First-principles data

With SevenNet-l3i5 (machine-learned potential), we obtain for NbTaSrLi<sub>2</sub>O<sub>7</sub> (space group Cmmm) a bulk modulus of 109 GPa.